Computed values

At the HSE06 level, the (0001) facet of Pt6ScMg8 in R-3, rhombohedral (10.8 Å thick layer) shows a work function of 3.3 eV.
At the SOGGA level, the (100) surface of Li2BaSiTe4 in I-42m (3.7 Å film) shows a computed band gap of 1.6 eV.